{"formula": "tetragonal ordered Co3Ge0.5Si0.5", "sg": "#123", "xc": "r2SCAN", "density ρ [g/cc]": 8.58, "ΔE vs. competing phases [meV per atom]": 15, "energy of cohesion [eV atom⁻¹]": 4.74, "N(EF) [per eV per atom]": 0.46}
{"formula": "rock-salt SrO", "xc": "derived from a search for surface states (r2SCAN)", "fraction of the bulk semilocal band gap retained at the surface [%]": 79}
{"formula": "orthorhombic Be7C2N2", "sg": "#51", "xc": "r2SCAN", "compression modulus [GPa]": 211}
{"formula": "monoclinic TaNa3O4", "sg": "#12", "xc": "r2SCAN", "volume [Å³/atom]": 12.1}
{"formula": "FeAsO4", "sg": "I-4", "xc": "r2SCAN+U", "density ρ [g/cc]": 3.03, "observed": "FeAsO4 (monoclinic, P21/c): density 4.32 g/cm³ (single crystal, specific gravity)"}
{"formula": "Ni6ZnSnN2", "sg": "P4/mmm", "xc": "r2SCAN", "volume [Å³/atom]": 10.9}
{"formula": "Hf3GaN", "sg": "Cmcm", "case": "(011) surface", "xc": "r2SCAN", "surface energy [J m-2]": 2.13}
{"formula": "spinel MgY2Te4", "xc": "r2SCAN+rVV10", "net magnetization [Bohr magnetons per atom]": 0.00}
{"formula": "cubic Zn3Si5C2N6", "sg": "#217", "xc": "r2SCAN", "compression modulus [GPa]": 216}
{"formula": "monoclinic Be3TeSe2", "sg": "#9", "xc": "HSE06 with spin-orbit coupling where it matters, at 300 K", "m*_DOS,h (HSE06) [m_0]": 0.53}
{"formula": "tetragonal ordered Hg0.25Cd0.75In2Se4", "sg": "#81", "case": "neutral V(In)", "xc": "r2SCAN+rVV10", "vacancy-induced change in total magnetic moment [μ_B]": 1}
{"formula": "rhombohedral RhAlO2", "sg": "#166", "xc": "r2SCAN", "compression modulus [GPa]": 230}
{"formula": "tetragonal SnHf11N16", "sg": "#81", "xc": "r2SCANh", "net magnetization [Bohr magnetons per atom]": 0.00}
{"formula": "TiNiSi-type CoMnGe", "xc": "r2SCAN", "modulus of rigidity [GPa]": 64, "Young's modulus of elasticity [GPa]": 169}
{"formula": "monoclinic YBa31O31N", "sg": "#12", "xc": "r2SCAN0", "volume [Å³/atom]": 20.9}
{"formula": "monoclinic Rb5SiO5H", "sg": "#12", "xc": "r2SCAN", "E_form [eV atom⁻¹]": -1.97}